Computed values

| formula | space group | system | functional | remark | result | measured |
|---|---|---|---|---|---|---|
| SnTaSe4 | #12 | nanosheet, 2 layers | DFT (PBE) | - | electronic density of states near the Fermi level (within about 0.2 eV) 0.278 states/eV per atom | - |
| gallium(III) arsenide (GaAs) | - | (110) surface plane, 4.0 Å film | PBEsol+D3(BJ) | doubtful: it includes the strain energy of another functional's geometry | surface energy γ 0.80 J/m² | surface energy = 0.86 J/m² (zinc-blende, (110) face) |
| rutile tungsten(IV) oxide | - | (100) surface plane, 7.5 Å film | DFT (PBE) | - | nearest-neighbor distance averaged over all atoms 1.954 Å; height difference between the highest and lowest nuclei in the film 7.630 Å; smallest interatomic separation 1.904 Å | - |
| Ga2ScYO6 | #146 | - | revPBE | - | YGaO3–ScGaO3 mixing energy (R32 endmembers as reference) -8.556 meV atom⁻¹ | - |